First-principles data

Task: estimate the HSE06+D3 result for Hf2SnS6 [P-3m1, no. 164] (at 1 GPa).
Answer: change in cell volume -3.926 %

Q: What does PET-OMat-S (machine-learned potential) give for Au2GeSSe2 [Cmc21] (remark: doubtful: it relaxed to a cell whose proportions differ from the given one's by over 8%)?
A: The E_f is -0.2 eV per atom.

Q: What does GAM give for BiSb3S4Te2 [Cm, no. 8]?
A: The calculated bandgap is 0.6 eV.

Task: estimate the PET-OMat-S (machine-learned potential) result for Ag2CdSiS4 [I-42m, no. 121].
Answer: Hill shear modulus 17.53 GPa, E_VRH 47.71 GPa, C11 72.05 GPa, C12 49.10 GPa, C13 49.15 GPa and C33 74.70 GPa

Task: estimate the r²SCAN result for Y2InSbTe6 [Cm, no. 8] (remark: doubtful: it includes the strain energy of another functional's geometry).
Answer: E_f -0.9 eV per atom

Task: estimate the LDA result for Ba3SrGe2Te8 [Pm, no. 6].
Answer: me* 0.49 m₀

Q: What does PET-OMat-S (machine-learned potential) give for ScGaAl2N4 [Cmmm, no. 65] (+1% biaxial strain in the (100) plane)?
A: The volume per atom is 10 A^3/atom.

Task: estimate the PBEsol+DMFT result for Sr2Rh3Zn [R-3m, no. 166] (on the lattice of La2Rh3Zn).
Answer: largest long-lived d-shell local moment in the paramagnetic state 0.091 μB, maximum short-time (τ = 0) d-shell moment 1.048 μB and quasiparticle mass enhancement 1.224